Calculated properties

Calculations on In₂O₃ in the Ia-3 structure with 1.56% substitution of In by Ti (4.8×10²⁰ cm⁻³) (ordered neutral dopant array, site with 6 oxygen neighbours, undoped r2SCAN cell, site symmetry 2) with r2SCAN meta-GGA (remark: not checked against measurements; another form is close in energy, and other methods may prefer it) yield an interatomic distance from Ti averaged over its first nearest neighbors (1NN) of 2.022 Å, a distance from Ti to its closest neighboring atom of 1.937 Å, a d_max(Ti–NN) of 2.157 Å, a displacement Δr of Ti relative to the host lattice site of 0.03 Å, an average bond length of the replaced host atom before doping of 2.189 Å and a ⟨Δa/a⟩ expected on full cell relaxation of -0.039 %.
With r2SCAN meta-GGA, we obtain for 4H-SiC (P63mc) with Ti on 6.25% of the C sites (3.0×10²¹ cm⁻³) (periodic array of neutral dopants, site beside 4 Si (quasi-cubic), at the undoped r2SCAN lattice, site symmetry m) (remark: not checked against measurements; the structure may be peculiar to so small a cell) an interatomic distance from Ti averaged over its first nearest neighbors (1NN) of 2.333 Å, a distance from Ti to its closest neighboring atom of 2.235 Å, a d_max(Ti–NN) of 2.650 Å, a displacement Δr of Ti relative to the host lattice site of 1.12 Å, an average bond length of the replaced host atom before doping of 1.887 Å and a ⟨Δa/a⟩ expected on full cell relaxation of 1.370 %.
With r2SCAN meta-GGA, we obtain for Ti-doped Si (Fd-3m, 3.9×10²⁰ cm⁻³, 0.781 at.% substitutional Ti) (periodically repeated neutral impurity with -43m point symmetry, at the pure host's r2SCAN lattice constants) (remark: not checked against measurements) an interatomic distance from Ti averaged over its first nearest neighbors (1NN) of 2.499 Å, a displacement Δr of Ti relative to the host lattice site of 0.00 Å and an average bond length of the replaced host atom before doping of 2.357 Å.